{"formula": "rhombohedral Ru2PtNiAl4", "sg": "R-3m", "xc": "GGA-PBEsol", "density of states within about 0.2 eV of the Fermi level [states/eV per atom]": 0.394, "shear modulus (Hill average) [GPa]": 95.23, "Young's modulus (Hill average) [GPa]": 247.8, "elastic constant C11 [GPa]": 354.1, "elastic constant C12 [GPa]": 142.2, "elastic constant C13 [GPa]": 125.7}
{"formula": "tetragonal Nb4Mo", "sg": "I4/m", "xc": "optB88-vdW", "density of states within about 0.2 eV of the Fermi level [states/eV per atom]": 1.136}
{"formula": "hexagonal Y4SnC2Bi(11-20) slab", "sg": "P-6m2", "case": "t_film = 7.2 Å", "xc": "HSE", "density of states within about 0.2 eV of the Fermi level [states/eV per atom]": 0.260}
{"formula": "orthorhombic Pd6AuZn2(010) slab", "sg": "Fmmm", "case": "t_film = 10.9 Å", "xc": "r2SCAN+SOC", "density of states within about 0.2 eV of the Fermi level [states/eV per atom]": 0.543}
{"formula": "hexagonal Rb2KAs", "sg": "P63/mmc", "xc": "DFT-LDA", "density of states within about 0.2 eV of the Fermi level [states/eV per atom]": 0.636}
{"formula": "tetragonal Ag4Cu", "sg": "I4/m", "xc": "vdW-DF-C09", "density of states within about 0.2 eV of the Fermi level [states/eV per atom]": 0.267}
{"formula": "tetragonal CaFePN", "sg": "P4/nmm", "xc": "r²SCAN", "density of states within about 0.2 eV of the Fermi level [states/eV per atom]": 0.274, "shear modulus (Hill average) [GPa]": 88.55, "Young's modulus (Hill average) [GPa]": 221.3, "elastic constant C11 [GPa]": 238.0, "elastic constant C12 [GPa]": 107.1, "elastic constant C13 [GPa]": 86.03}
{"formula": "tetragonal Cu3SbTe4(100) slab", "sg": "I-42m", "case": "t_film = 6.0 Å", "xc": "HISS", "density of states within about 0.2 eV of the Fermi level [states/eV per atom]": 0.320}
{"formula": "hexagonal CaMgAl(10-10) slab", "sg": "P-62m", "case": "t_film = 6.8 Å", "xc": "SG4", "remark": "doubtful", "density of states within about 0.2 eV of the Fermi level [states/eV per atom]": 0.851}
{"formula": "rhombohedral Ru5Co2(11-20) slab", "sg": "R-3m", "case": "t_film = 5.3 Å", "xc": "r²SCAN", "density of states within about 0.2 eV of the Fermi level [states/eV per atom]": 1.083, "spin polarisation near the Fermi level [%]": -9.94, "largest spin moment on one atom [μB]": 2.006}
{"formula": "tetragonal Ag9Cu(110) slab", "sg": "P4/mmm", "case": "t_film = 4.1 Å", "xc": "DFT-LDA", "remark": "doubtful", "density of states within about 0.2 eV of the Fermi level [states/eV per atom]": 0.257}
{"formula": "Pt2Au", "case": "(0001) film, about 14 Å thick ({111} on the underlying cubic axes), with Pd for the outermost Pt", "xc": "r2SCAN+SOC", "density of states within about 0.2 eV of the Fermi level [states/eV per atom]": 0.921}
{"formula": "tetragonal Rh5Ni4(101) slab", "sg": "I4/mmm", "case": "t_film = 6.6 Å", "xc": "r²SCAN", "density of states within about 0.2 eV of the Fermi level [states/eV per atom]": 1.325, "spin polarisation near the Fermi level [%]": -32.08, "largest spin moment on one atom [μB]": 1.002}
{"formula": "rhombohedral Ir3Al4(0001) slab", "sg": "R-3m", "case": "t_film = 20.2 Å", "xc": "r2SCAN+rVV10+SOC", "density of states within about 0.2 eV of the Fermi level [states/eV per atom]": 0.406}
{"formula": "Ti6Al2C", "case": "(111) surface slab, thickness: approx. 14 Å, indexing: ordered cell", "xc": "SOGGA", "density of states within about 0.2 eV of the Fermi level [states/eV per atom]": 1.264, "spin polarisation near the Fermi level [%]": 18.68, "largest spin moment on one atom [μB]": 0.378}
{"formula": "monoclinic Ba2Sr6Ca", "sg": "C2/m", "xc": "GGA-PBEsol", "density of states within about 0.2 eV of the Fermi level [states/eV per atom]": 1.348}